First-principles data

compound, symmetry, method, remark, result
NaTl3In2Br6, C2/m, r2SCAN+rVV10, -, electron mass (along b) 0.31 m_e; electron mass (along [101]) 0.35 m_e; electron mass (along [10−1]) 0.43 m_e
CsRuH2Cl8, C2/m, r2SCAN+rVV10 shifted to the HSE06 gap, -, refractive index at 589 nm (at 28° from a) 1.73; refractive index at 589 nm (at 25° from c) 2.56; refractive index at 589 nm (at 30° from b) 2.81
TaVNiPt intermetallic, Pmmm, r²SCAN, -, colour CIELAB (L*) 82; colour CIELAB (a*) 1; colour CIELAB (b*) 7; colour CIELAB (C*) 7
Cu2Ag3Au3, Immm, r²SCAN, -, interband ε2 (0.5 eV) 64; interband ε2 (0.75 eV) 30; interband ε2 (1 eV) 12; interband ε2 (1.25 eV) 5.6; interband ε2 (1.5 eV) 3.1; interband ε2 (2 eV) 3.2
calcium palladium silicide Ca2Pd6Si3, P-62m, r²SCAN, "metallic, and in good metals electrons carry most of the heat", bulk over shear modulus 2.76; longitudinal sound speed 4.97 km/s; transverse sound speed 2.45 km/s; mean sound speed 2.76 km/s; Debye temperature 315 K; minimum lattice thermal conductivity 0.81 W/(m K)
Sr5SiSb2, Pnma, HSE06, -, calculated band gap 0.9 eV
cesium rubidium chromium hydride Cs2RbCrH6, Fm-3m, r²SCAN, -, Neel temperature 2.1 K; mean field temperature 3.0 K; Curie Weiss temperature -5.0 K; magnon bandwidth 0.69 meV
tantalum nickel phosphide Ta5Ni4P4, I4/m, r²SCAN, -, field gradient Vzz (Ni) -2.54 ×10²¹ V/m²; field gradient's asymmetry (Ni) 0.38; quadrupole coupling size (Ni) 9.95 MHz; highest NQR line (Ni) 5.09 MHz; field gradient Vzz (P) 1.41 ×10²¹ V/m²; field gradient's asymmetry (P) 0.94